formula; case; method; Al–Cl distance (center to ligand) [Å]; distance between the aluminum and oxygen atoms [Å]; angle subtended at Al by two Cl atoms [deg]; narrowest Cl–Al–O angle [deg]; maximum Cl–Al–O valence angle [deg]
gaseous AlCl2(OSiMe3); name: dichloro(trimethylsiloxo)aluminium; ωB97X-D3(BJ); 2.072; 1.662; 119; 120; 121